Simulation summary

fergusonite LuTaO4 [C2/c], As_Ta defect, 1 in 4 | r²SCAN | lattice constant a 7.122 Å | lattice constant b 10.87 Å | lattice constant c 5.054 Å | mean distance from the doped site to its 4 nearest neighbours 1.713 Å | change in volume per atom -0.664 %
MgHgZn2S4 [R3m] | r²SCAN | lattice constant a 3.940 Å | lattice constant c 38.99 Å
Ir2Pt [P-3m1], Pd substituting for Pt, 1 in 9 | r²SCAN | lattice constant a 2.743 Å | lattice constant c 6.699 Å | mean distance from the doped site to its 12 nearest neighbours 2.756 Å | change in volume per atom -0.160 %
Mg2RuGa3 [R-3m], Zn substituting for Ga, 1 in 12 | r²SCAN | lattice constant a 5.225 Å | lattice constant c 12.44 Å | mean distance from the doped site to its 12 nearest neighbours 2.803 Å | change in volume per atom -0.352 %
Ba4GeTeI2 [P2/m] | r²SCAN | lattice constant a 8.692 Å | lattice constant b 4.978 Å | lattice constant c 8.794 Å
NiAl2O4 [I41/amd], Mn substituting for Al, 1 in 8 | GGA-PBEsol | lattice constant a 5.710 Å | lattice constant c 8.081 Å | mean distance from the doped site to its 6 nearest neighbours 1.920 Å | change in volume per atom 0.315 %
Ni3Ge2 [P2/c], As_Ge defect (6-fold site), 1 in 12 | r²SCAN | lattice constant a 3.772 Å | lattice constant b 6.711 Å | lattice constant c 4.958 Å | mean distance from the doped site to its 6 nearest neighbours 2.358 Å | change in volume per atom 0.295 %
CrCu7 [Fm-3m] | r²SCAN | lattice constant a 7.260 Å
La3P2S [P-3m1] | r²SCAN | lattice constant a 4.256 Å | lattice constant c 10.39 Å
RbCuC2 [P42/mmc], Ge_C defect, 1 in 16 | r²SCAN | lattice constant a 4.924 Å | lattice constant c 8.259 Å | mean distance from the doped site to its nearest neighbour 1.723 Å | change in volume per atom 0.253 %
TaMoC2 [P3], Zr_Ta defect (site 1 of 3), 1 in 9 | r²SCAN | lattice constant a 5.270 Å | lattice constant c 5.873 Å | mean distance from the doped site to its 6 nearest neighbours 2.259 Å | change in volume per atom 0.970 %
SnPt11Al4 [P4/mmm], middle pair | r²SCAN | lattice constant a 7.909 Å | lattice constant c 7.716 Å | shortest distance between the two Sn atoms 3.858 Å
rhombohedral Sb [R-3m], Au substituting for Sb, 1 in 32 | r²SCAN | lattice constant a 4.298 Å | lattice constant c 11.57 Å | mean distance from the doped site to its 6 nearest neighbours 2.982 Å | change in volume per atom -2.276 %
FePt3 [P4/mmm], Sn_Pt defect (site 2 of 2), 1 in 24 | r²SCAN | lattice constant a 3.924 Å | lattice constant c 3.846 Å | mean distance from the doped site to its 12 nearest neighbours 2.792 Å | change in volume per atom 1.048 %
Cu3BiS4 [I-42m], Co substituting for Cu (site 1 of 2), 8.33% Co | r²SCAN | lattice constant a 5.511 Å | lattice constant c 10.57 Å | mean distance from the doped site to its 4 nearest neighbours 2.104 Å | change in volume per atom -0.688 %
ScMnCo2C [P2/m], Ga_Co defect, 1 in 12 | GGA-PBEsol | lattice constant a 3.828 Å | lattice constant b 3.779 Å | lattice constant c 3.816 Å | mean distance from the doped site to its 2 nearest neighbours 2.060 Å | change in volume per atom 1.318 %